Simulation summary

| Formula | Symmetry | Functional | Density of states within about 0.4 eV of the Fermi energy [states/eV per atom] |
|---|---|---|---|
| Au2AgSn | P-6m2 | PBE | 0.447 |